First-principles data

Calculations on MgCdSeS (P1) with HSE06 yield a calculated bandgap of 2.4 eV.
With evGW@r2SCAN, we obtain for GeH3Cl (chlorogermane) (Cmc21) (at 6 gigapascals) a calculated bandgap of 7.6 eV.
With HSE06+D3, we obtain for Ag2HfBr2Cl4 (C2/m) a calculated bandgap of 3.7 eV.
Calculations on MoZn3 (Pmm2) with HISS yield a calculated bandgap of 0.0 eV.